Simulation summary

- IrWO5 (space group I4mm): OFR2 volume per atom 17.7 Å³ per atom
- Ti4IrAg (space group P4/mmm): r²SCAN-L enthalpy of formation -0.37 eV per atom
- Mg2BeHg3Te6 (space group P3m1): r2SCAN meta-GGA lowest ω_opt(Γ) (< 0 if imaginary) 15.70 cm-1, κ_ph(300 K) perpendicular to the c axis 0.929 W m⁻¹ K⁻¹
- A15 V3Sn: PBEsol+SOC density of states within about 0.2 eV of the Fermi energy 1.641 states/eV per atom
- Ta6Ge2P (space group P-62m): DFT (PBEsol) density of states within about 0.2 eV of the Fermi energy 0.833 states/eV per atom, VRH shear modulus G 89.89 GPa, aggregate Young's modulus Y (VRH) 237.5 GPa, elastic modulus C11 325.4 GPa, elastic modulus C12 174.0 GPa, elastic modulus C13 170.2 GPa
- SiGe4C (space group P3m1), at 3 GPa: GFN1-xTB (tight binding) (remark: without LO-TO splitting) highest phonon wavenumber at q = 0 (without LO–TO splitting) 541 cm-1
- HfIr2Ga (space group I4/mmm): vdW-DF-cx volume per atom 15.6 Å³ per atom
- Sr2Pd3Ge (space group R-3m): PBEsol+SOC calculated band gap 0.00 eV
- W3MoS3Se5 (space group P3m1), (0001) in-plane biaxial strain of +2%: PET-OMAD-S+D3(BJ) (machine-learned potential) lowest ω_opt(Γ) (< 0 if imaginary) 21.48 cm-1
- HfAuZn2 (space group F-43m): r2SCAN meta-GGA density of states within about 0.2 eV of the Fermi energy 0.321 states/eV per atom, mean Fermi speed 7.271 10⁵ m/s
- CsRbLi2Hg2Se4 (space group Cmm2): HSE06 hybrid DFT electron effective mass m* 0.38 m0
- NbVRuC (space group P-6m2): HSEsol density of states within about 0.2 eV of the Fermi energy 0.492 states/eV per atom